{"formula": "BiRuO3", "sg": "R3c", "xc": "r²SCAN", "remark": "doubtful: it includes the strain energy of another functional's geometry", "formation energy [eV/atom]": -1.04}
{"formula": "ScInO3", "sg": "R32", "case": "-0.5% uniaxial strain along [1-100]", "xc": "PBEsol", "lattice constant a [Å]": 5.382, "lattice constant c [Å]": 14.47, "density [g/cm³]": 5.682, "mean distance to the nearest neighbour [Å]": 2.090, "shortest distance from Sc to its first shell of neighbours [Å]": 2.063, "longest distance from Sc to its first shell of neighbours [Å]": 2.184}